First-principles data

## C in Fd-3m, vacancy of C next to a vacancy of C, charge -1, spin 1/2, about Cs symmetry, nucleus: C with 4 C at 1.54 to 1.55 Å, 5.3 Å from the atom with the most spin, mean of 2 alike
PBEsol on HSE06 geometries results
remark: may be spin-contaminated
isotropic ¹³C hyperfine coupling a: -13.7 MHz
axial ¹³C hyperfine coupling b (A∥ = a + 2b): -1.95 MHz
net spin on the atom (in its Voronoi cell): -0.015 electrons